Q: What does r2SCAN+U give for a (110) slab of CoCrO4 (cobalt chromate) [Cmcm] (terminated by O over Cr and 2 O, from the bulk band edges)?
A: The ionization potential is 8.6 eV.